DFT results

* chlorine-on-oxygen substitutional defect in InGaZnO$_4$ (amorphous, low density, 4.75 g/cm³), nearest neighbors of the original O atom: Ga (1.88 Å), In (2.10 Å), In (2.22 Å), Zn (2.48 Å): HSE06 (relaxed in HSE06) (remark: a learned potential made the glass; not checked against measurements; one site in one model; may include the glass's own relaxation; includes a lasting rearrangement of the glass) E$_c$ − ε(+/-) 0.05 eV